Simulation summary

* In4AlP3Sb2 (R3m, No. 160): r²SCAN (remark: doubtful: it includes the strain energy of another functional's geometry) formation energy -0.3 eV atom⁻¹